Ta3B2 (P4/mbm), (100) surface, 12.4 Å film
functional: DFT-LDA
N(E) within ~0.2 eV of EF: 0.507 states/eV per atom

2H-S2Ta, two-dimensional crystal, 2-layer
functional: DFT-LDA
N(E) within ~0.2 eV of EF: 0.736 states/eV per atom

Ag, (0001) film, about 7 Å thick, with Cu for the outermost Ag
functional: WC+SOC
remark: doubtful
N(E) within ~0.2 eV of EF: 0.351 states/eV per atom

tetragonal FeMnNiPt (No. 99)
functional: rev-vdW-DF2
N(E) within ~0.2 eV of EF: 0.808 states/eV per atom
mean carrier speed at the Fermi energy: 3.340 10⁵ m/s
near-EF spin polarization: -35.40 %
largest on-site spin moment: 3.380 μB

cubic Tc (No. 225), (0 0 1) surface, 15.5 Å thick layer
functional: DFT-LDA
N(E) within ~0.2 eV of EF: 1.166 states/eV per atom

O1-CoO2, two-dimensional crystal, 3-layer
functional: rev-vdW-DF2
N(E) within ~0.2 eV of EF: 0.862 states/eV per atom
near-EF spin polarization: -51.26 %
largest on-site spin moment: 0.631 μB

orthorhombic Ge2Pt (No. 58), (0 0 1) surface, 7.3 Å thick layer
functional: DFT (PBEsol)
N(E) within ~0.2 eV of EF: 0.528 states/eV per atom

hexagonal FeNi (No. 187), (11-20) surface, 7.4 Å thick layer
functional: r2SCAN+rVV10
N(E) within ~0.2 eV of EF: 0.744 states/eV per atom
near-EF spin polarization: -59.44 %
largest on-site spin moment: 3.144 μB

NbAs2 (I4/mmm), (110) surface, 4.8 Å film
functional: r2SCAN meta-GGA
N(E) within ~0.2 eV of EF: 0.632 states/eV per atom

TiAl (P-6m2), (11-20) surface, 8.6 Å film
functional: DFT (PBE)
N(E) within ~0.2 eV of EF: 0.925 states/eV per atom

monoclinic Pt3Se4Te2 (No. 12)
functional: DFT (PBEsol)
N(E) within ~0.2 eV of EF: 0.287 states/eV per atom

orthorhombic InNi2Sb (No. 31), (1 0 0) surface, 7.7 Å thick layer
functional: DFT (PBEsol)
N(E) within ~0.2 eV of EF: 0.534 states/eV per atom

CoCu (P-6m2), (11-20) surface, 7.4 Å film
functional: WC
N(E) within ~0.2 eV of EF: 1.099 states/eV per atom
near-EF spin polarization: -72.52 %
largest on-site spin moment: 1.818 μB

D03 Fe3Si, (1 1 0) surface, 5.9 Å thick layer
functional: DFT (PBEsol)
N(E) within ~0.2 eV of EF: 0.914 states/eV per atom
near-EF spin polarization: -36.15 %
largest on-site spin moment: 2.545 μB

tetragonal CuO2Sn (No. 99), two-dimensional crystal, layer number N = 1
functional: DFT-LDA
remark: doubtful
N(E) within ~0.2 eV of EF: 0.233 states/eV per atom

fcc Ru
functional: DFT (PBEsol)
N(E) within ~0.2 eV of EF: 1.053 states/eV per atom
mean carrier speed at the Fermi energy: 6.916 10⁵ m/s

2H-NbS2 (No. 194), two-dimensional crystal, 3-layer
functional: DFT-LDA
N(E) within ~0.2 eV of EF: 0.834 states/eV per atom

IrPd2NiGe2 (P21/m), (010) surface, 7.5 Å film
functional: DFT (PBE)
N(E) within ~0.2 eV of EF: 0.512 states/eV per atom

monoclinic S4SnTi (No. 12), two-dimensional crystal, layer number N = 1
functional: optB88-vdW
N(E) within ~0.2 eV of EF: 0.172 states/eV per atom

fluorite-type CoSi2, (1 1 1) surface, 12.3 Å thick layer
functional: DFT (PBE)
N(E) within ~0.2 eV of EF: 0.517 states/eV per atom

monoclinic Ge3NbSi3Ta2 (No. 5), (0 0 1) surface, 13.3 Å thick layer
functional: DFT (PBE)
N(E) within ~0.2 eV of EF: 0.505 states/eV per atom

Cu3Ni (Pm-3m)
functional: WC
N(E) within ~0.2 eV of EF: 0.531 states/eV per atom

cubic Fe (No. 225)
functional: DFT (PBE)
remark: doubtful
N(E) within ~0.2 eV of EF: 1.634 states/eV per atom
mean carrier speed at the Fermi energy: 3.701 10⁵ m/s

Ni2GeSi (P21/m), (010) surface, 3.4 Å film
functional: PW91
N(E) within ~0.2 eV of EF: 0.642 states/eV per atom